Simulation summary

CoCl2, sheet, +0.5% uniaxial strain in its plane, at right angles to a shortest lattice vector
functional: HSEsol
net moment: 1.0 μB per atom